Computed values

compound, system, theory, remark, average high-frequency dielectric constant ε∞
monoclinic P21/c HfO2 with 3.12% cation-site Ba doping and 1.56% of O sites vacant for charge compensation, "stress-free, one quasi-random Hf31BaO63 cell", DFT (r2SCAN), not checked against measurements, 4.53
Hf0.5Zr0.5O2 in the monoclinic P21/c phase with cation-site fractions of 12.5% Gd and 6.25% Ce and a compensating O-site vacancy fraction of 3.12%, "stress-free, one quasi-random Hf13Zr13Gd4Ce2O62 cell", DFT-PBEsol, not checked against measurements, 5.14
monoclinic P21/c ZrO2 co-doped with Gd (6.25%) and Nb (6.25%) on the cation sublattice, "stress-free, one quasi-random Zr28Gd2Nb2O64 cell", DFT (r2SCAN), not checked against measurements, 4.91
"Gd- and Ta-codoped o-HfO2 (Pca2₁), Gd at 3.12% and Ta at 3.12% of the cation sublattice", "stress-free, one quasi-random Hf30GdTaO64 cell", DFT-PBEsol, not checked against measurements, 5.16
"Hf0.5Zr0.5O2 in the tetragonal P42/nmc structure with Sc replacing 6.25% of the cations, charge-balanced by vacancies on 1.56% of the O sites", "clamped to the polar phase's (111) plane at +2% biaxial strain, in its own lowest orientation, one quasi-random Hf15Zr15Sc2O63 cell", DFT (r2SCAN), "not checked against measurements; the tetragonal cell is distorted, and is tetragonal only on average", 4.82
monoclinic (P21/c) Hf0.5Zr0.5O2 with Al on 12.5% of the cation sites and W on 6.25% of the cation sites, "stress-free, one quasi-random Hf13Zr13Al4W2O64 cell", hybrid DFT (HSE06), not checked against measurements, 4.35
monoclinic (P21/c) ZrO2 with Sc on 3.12% of the cation sites and F on 1.56% of the anion sites, "stress-free, one quasi-random Zr31ScO63F cell", DFT (LDA), not checked against measurements, 5.25
monoclinic P21/c ZrO2 co-doped with Al (12.5%) and Mo (6.25%) on the cation sublattice, "stress-free, one quasi-random Zr26Al4Mo2O64 cell", DFT (r2SCAN), not checked against measurements; the monoclinic phase is strongly distorted, 4.85
"Hf0.5Zr0.5O2 in the tetragonal P42/nmc structure with Y replacing 6.25% of the cations, charge-balanced by vacancies on 1.56% of the O sites", "clamped to the polar phase's (111) plane at -2% biaxial strain, in its own lowest orientation, one quasi-random Hf15Zr15Y2O63 cell", r2SCAN+rVV10, "not checked against measurements; the tetragonal cell is distorted, and is tetragonal only on average", 4.83
monoclinic P21/c Hf0.5Zr0.5O2 co-doped with Gd (3.12%) and Ta (3.12%) on the cation sublattice, "stress-free, one quasi-random Hf15Zr15GdTaO64 cell", r2SCAN+rVV10, not checked against measurements, 4.76
"Al-doped polar orthorhombic HfO2 (Pca2₁) with Al on 6.25% of cation sites, compensating vacancies on 1.56% of O sites, and the dopants filling adjacent cation planes normal to b in turn", "stress-free, Hf30Al2O63 cell", DFT-PBEsol, not checked against measurements, 5.00
"polar orthorhombic (Pca21) ZrO2 with Al on 6.25% of the cation sites, Ce on 3.12% of the cation sites and compensating vacancies on 1.56% of the O sites", "stress-free, one quasi-random Zr29Al2CeO63 cell", hybrid DFT (HSE06), not checked against measurements, 4.62
"ZrO2 in the tetragonal P42/nmc structure with La replacing 6.25% of the cations, charge-balanced by vacancies on 1.56% of the O sites", "clamped to the polar phase's (111) plane at -1% biaxial strain, in its own lowest orientation, one quasi-random Zr30La2O63 cell", DFT (r2SCAN), "not checked against measurements; the tetragonal cell is distorted, and is tetragonal only on average", 5.00
"Hf0.5Zr0.5O2 in the tetragonal P42/nmc structure with Fe replacing 18.8% of the cations, charge-balanced by vacancies on 4.69% of the O sites", "stress-free, one quasi-random Hf13Zr13Fe6O61 cell", hybrid DFT (HSE06), "not checked against measurements; the tetragonal cell is distorted, and is tetragonal only on average", 4.61
P42/nmc tetragonal Hf0.5Zr0.5O2 containing 3.12% carbon on the metal sites, "stress-free, one quasi-random Zr16Hf15CO64 cell", hybrid DFT (HSE06), "not checked against measurements; the tetragonal cell is distorted, and is tetragonal only on average", 4.48
P42/nmc tetragonal ZrO2 containing 6.25% titanium on the metal sites, "clamped to the polar phase's (001) plane at -3% biaxial strain, in its own lowest orientation, one quasi-random Zr30Ti2O64 cell", DFT-PBEsol, not checked against measurements, 5.63
aluminum- and germanium-doped Pca2_1 ZrO2 with the two dopants on 12.5% and 6.25% of the cation sites respectively and 3.12% of the O sites vacant for charge compensation, "stress-free, one quasi-random Zr26Al4Ge2O62 cell", DFT (r2SCAN), not checked against measurements; the polar phase is strongly distorted, 4.67
"polar orthorhombic (Pca21) Hf0.5Zr0.5O2 with Y on 6.25% of the cation sites, Ti on 3.12% of the cation sites and compensating vacancies on 1.56% of the O sites", "stress-free, one quasi-random Zr15Hf14Y2TiO63 cell", DFT (r2SCAN), not checked against measurements, 4.85
tetragonal (P42/nmc) phase of Hf0.5Zr0.5O2 with cation-site Gd on 6.25% of cation sites and anion-site F on 3.12% of anion sites, "stress-free, one quasi-random Hf15Zr15Gd2O62F2 cell", DFT (r2SCAN), "not checked against measurements; the tetragonal cell is distorted, and is tetragonal only on average", 4.78
Ce-doped monoclinic HfO2 (P21/c) with 12.5% of cation sites substituted, "stress-free, one quasi-random Hf28Ce4O64 cell", r2SCAN+rVV10, not checked against measurements, 4.84
tetragonal (P42/nmc) ZrO2 co-doped with 12.5 at.% Ga and 12.5 at.% Ta (cation basis), "stress-free, one quasi-random Zr24Ga4Ta4O64 cell", DFT-PBEsol, "not checked against measurements; the tetragonal cell is distorted, and is tetragonal only on average", 5.50
monoclinic P21/c Hf0.5Zr0.5O2 with 3.12% cation-site Pb doping and 1.56% of O sites vacant for charge compensation, "stress-free, one quasi-random Zr16Hf15PbO63 cell", r2SCAN+rVV10, not checked against measurements, 4.83
Pb-doped polar orthorhombic HfO2 (Pca2₁) with Pb on 6.25% of cation sites and charge-compensating vacancies on 3.12% of O sites, "stress-free, one quasi-random Hf30Pb2O62 cell", DFT (LDA), not checked against measurements, 5.33
monoclinic (P21/c) ZrO2 with Yb on 6.25% of the cation sites and compensating vacancies on 1.56% of the O sites, "stress-free, one quasi-random Zr30Yb2O63 cell", hybrid DFT (HSE06), not checked against measurements, 4.44